thortveitite-type Mg₂As₂O₇ was studied in r2SCAN meta-GGA, where its average electron effective mass equals 0.43 mₑ.